According to DFT (r2SCAN), interstitial H near the interface of amorphous HfO2 on amorphous InGa3Zn2O8 (0.2 Å into the amorphous InGa3Zn2O8 from interface 1, bonded to 1 O at charge +1, bonded to 1 Hf + 1 Zn at charge -1) (remark: one site in one model; shallow levels aren't counted) has an only stable charge state within the gap of amorphous InGa3Zn2O8 of 1 e. At the HISS level, Al on Ga's site near the interface of amorphous Al2O3 on amorphous InGa3Zn2O8 (0.3 Å into the amorphous InGa3Zn2O8 from interface 1) (remark: one site in one model; shallow levels aren't counted) shows an only stable charge state within the gap of amorphous InGa3Zn2O8 of 0.00 e.